{"compound": "HfSiO₄", "space_group": "I4₁/amd, #141", "system": "copper at an interstitial site", "method": "DD-RSH-CAM", "remark": "this charge state isn't settled", "nearest-neighbor Cu-O distance (charge state -3) [Å]": 1.97, "nearest-neighbor Cu-O distance (charge state -5) [Å]": 1.93}
{"compound": "monoclinic HfO₂", "space_group": "P2₁/c, #14", "system": "copper incorporated on the hafnium sublattice", "method": "hybrid DFT (HSE06)", "remark": "this charge state isn't settled", "nearest-neighbor Cu-O distance (charge state +3) [Å]": 1.76, "Cu off-site displacement, q = +3 [Å]": 0.90}